DFT results

compound & system & theory & remark & result \\
\hline
Os substituting for Mo in free-standing monolayer 2H-MoS2 & - & r²SCAN+rVV10 & such values missed their lab check & trap level E_t − E_v (-1/0) 1.96 eV; trap depth E_c − E_t (-1/0) -0.19 eV; (0/-1) charge transition level relative to the vacuum level -4.20 eV \\
AlMe2Cl adsorbed on amorphous Al2O3 with 7.2 OH per nm² & coverage 0.90 per nm², intact & r²SCAN+rVV10 & not checked against measurements; one small patch, and a learned potential made the glass; counts from the monomer, though the vapour can be largely dimers; the surface is metastable, as it has a lower form; a bond of the surface opens & adsorbate binding energy E_b (more negative = stronger binding) -2.25 eV \\